Relaxed structures from a DFT study of Pd on C's site in C (Fd-3m)

They can include metastable forms, forms that only their symmetry keeps from distorting, and reference structures, such as a clean host or a free molecule. Many lattices were held, and may come from another functional. Learned potentials proposed many of the starting structures, and made any amorphous part.

A supercell with the defect (215 C and 1 Pd atoms, charge -2), relaxed in HSE06:
216
Lattice="0 0 10.6793 0 -10.6793 0 10.6793 0 0" pbc="T T T"
C 4.21 -6.845 0.271
C 2.023 -4.724 0.273
C 0.44 -10.239 0.444
C 4.007 -10.237 0.443
C 7.574 -10.244 0.445
C 2.223 -8.458 0.45
C 5.826 -8.494 0.447
C 9.338 -8.462 0.444
C 0.429 -6.679 0.445
C 7.57 -6.677 0.442
C 5.802 -4.89 0.444
C 9.34 -4.893 0.443
C 0.404 -3.076 0.448
C 4.008 -3.111 0.449
C 7.572 -3.107 0.443
C 2.224 -1.332 0.443
C 5.79 -1.33 0.444
C 9.336 -1.325 0.445
C 6.697 -9.366 1.332
C 10.206 -9.373 1.337
C 3.114 -9.346 1.334
C 4.942 -7.6 1.31
C 8.454 -7.568 1.335
C 6.683 -5.784 1.334
C 10.226 -5.786 1.335
C 1.288 -3.969 1.31
C 8.455 -4.001 1.335
C 3.116 -2.223 1.334
C 6.703 -2.197 1.336
C 10.213 -2.204 1.333
C 1.333 -0.446 1.335
C 4.897 -0.444 1.334
C 8.454 -0.445 1.335
C 1.273 -7.615 1.36
Pd 3.113 -5.789 1.383
C 4.957 -3.955 1.359
C 2.222 -10.238 2.227
C 5.789 -10.237 2.225
C 9.332 -10.248 2.225
C 0.393 -8.505 2.219
C 4.002 -8.457 2.22
C 7.569 -8.461 2.226
C 5.8 -6.674 2.225
C 9.339 -6.678 2.227
C 0.43 -4.895 2.225
C 7.571 -4.892 2.227
C 2.228 -3.113 2.22
C 5.836 -3.065 2.219
C 9.34 -3.109 2.226
C 0.441 -1.333 2.226
C 4.008 -1.331 2.226
C 7.576 -1.322 2.224
C 1.983 -6.883 2.406
C 4.243 -4.689 2.4
C 1.324 -9.361 3.12
C 4.892 -9.343 3.112
C 8.452 -9.35 3.118
C 3.079 -7.597 3.139
C 6.68 -7.564 3.114
C 10.215 -7.575 3.122
C 1.281 -5.815 3.149
C 4.948 -5.755 3.147
C 8.455 -5.785 3.118
C 3.15 -3.973 3.137
C 6.694 -3.994 3.122
C 10.229 -4.006 3.114
C 1.338 -2.226 3.112
C 4.906 -2.209 3.119
C 8.457 -2.22 3.118
C 3.115 -0.445 3.116
C 6.678 -0.442 3.118
C 10.231 -0.449 3.118
C 0.441 -10.242 4.009
C 4.005 -10.236 4.009
C 7.563 -10.234 4.007
C 2.223 -8.489 4.037
C 5.783 -8.452 4.002
C 9.336 -8.46 4.01
C 0.399 -6.673 4.046
C 4.002 -6.669 3.999
C 7.569 -6.676 4.011
C 2.228 -4.901 3.999
C 5.829 -4.897 4.044
C 9.34 -4.894 4.012
C 0.447 -3.117 4.002
C 4.007 -3.081 4.036
C 7.573 -3.11 4.01
C 2.225 -1.333 4.009
C 5.789 -1.328 4.009
C 9.346 -1.336 4.007
C 3.111 -9.363 4.913
C 6.673 -9.344 4.894
C 10.233 -9.347 4.897
C 1.326 -7.57 4.908
C 4.891 -7.561 4.89
C 8.452 -7.568 4.9
C 3.115 -5.785 4.89
C 6.698 -5.782 4.918
C 10.21 -5.788 4.919
C 1.339 -4.009 4.89
C 4.904 -3.999 4.907
C 8.457 -4.002 4.899
C 3.119 -2.207 4.912
C 6.676 -2.223 4.897
C 10.236 -2.226 4.894
C 1.333 -0.448 4.898
C 4.897 -0.443 4.898
C 8.454 -0.445 4.896
C 2.225 -10.243 5.794
C 5.785 -10.233 5.784
C 9.344 -10.235 5.786
C 0.442 -8.458 5.791
C 4.004 -8.457 5.785
C 7.563 -8.455 5.784
C 2.224 -6.676 5.785
C 5.787 -6.674 5.786
C 9.335 -6.674 5.796
C 0.442 -4.895 5.787
C 4.006 -4.894 5.785
C 7.574 -4.895 5.796
C 2.226 -3.113 5.785
C 5.788 -3.112 5.791
C 9.346 -3.114 5.784
C 0.445 -1.336 5.784
C 4.005 -1.327 5.793
C 7.565 -1.334 5.786
C 1.333 -9.347 6.678
C 4.896 -9.346 6.672
C 8.454 -9.345 6.674
C 3.115 -7.565 6.674
C 6.676 -7.567 6.672
C 10.233 -7.567 6.678
C 1.335 -5.785 6.674
C 4.895 -5.785 6.674
C 8.455 -5.785 6.676
C 3.115 -4.005 6.674
C 6.677 -4.003 6.677
C 10.233 -4.003 6.672
C 1.334 -2.224 6.672
C 4.897 -2.223 6.677
C 8.455 -2.225 6.674
C 3.115 -0.445 6.675
C 6.675 -0.445 6.674
C 10.234 -0.445 6.675
C 0.445 -10.234 7.565
C 4.005 -10.241 7.557
C 7.565 -10.235 7.563
C 2.225 -8.457 7.563
C 5.788 -8.457 7.558
C 9.346 -8.456 7.565
C 0.443 -6.675 7.563
C 4.006 -6.676 7.563
C 7.573 -6.674 7.554
C 2.224 -4.894 7.563
C 5.788 -4.895 7.562
C 9.336 -4.895 7.555
C 0.443 -3.112 7.559
C 4.005 -3.113 7.563
C 7.564 -3.114 7.565
C 2.225 -1.328 7.557
C 5.785 -1.336 7.565
C 9.344 -1.334 7.563
C 3.119 -9.36 8.438
C 4.903 -7.569 8.442
C 8.456 -7.567 8.45
C 6.697 -5.787 8.433
C 10.213 -5.782 8.433
C 1.327 -4 8.443
C 8.454 -4.002 8.45
C 3.112 -2.209 8.438
C 6.676 -9.346 8.451
C 10.236 -9.344 8.455
C 1.338 -7.562 8.458
C 3.115 -5.785 8.457
C 4.892 -4.007 8.457
C 6.674 -2.226 8.454
C 10.233 -2.223 8.452
C 1.333 -0.444 8.451
C 4.897 -0.447 8.451
C 8.455 -0.445 8.453
C 2.225 -10.237 9.341
C 5.788 -10.24 9.34
C 9.346 -10.234 9.343
C 0.446 -8.453 9.346
C 4.005 -8.485 9.315
C 7.571 -8.459 9.339
C 2.227 -6.67 9.347
C 5.826 -6.671 9.306
C 9.34 -6.676 9.338
C 0.405 -4.898 9.307
C 4.004 -4.899 9.347
C 7.57 -4.893 9.338
C 2.226 -3.084 9.315
C 5.784 -3.116 9.346
C 9.339 -3.11 9.339
C 0.442 -1.33 9.34
C 4.006 -1.333 9.34
C 7.564 -1.335 9.342
C 4.903 -9.357 10.229
C 1.337 -9.345 10.236
C 8.455 -9.349 10.231
C 3.144 -7.591 10.21
C 6.691 -7.572 10.226
C 10.228 -7.565 10.234
C 1.288 -5.761 10.201
C 4.944 -5.808 10.2
C 8.455 -5.785 10.231
C 3.087 -3.978 10.21
C 6.682 -4.004 10.234
C 10.218 -3.997 10.227
C 1.327 -2.212 10.229
C 4.893 -2.224 10.235
C 8.454 -2.221 10.231
C 3.115 -0.445 10.232
C 6.677 -0.447 10.231
C 10.232 -0.444 10.231
